First-principles data

PtNi$_{12}$Sb$_3$ (P4/mmm) was studied in r2SCAN meta-GGA, where its net magnetization equals 0.12 μ_B/atom.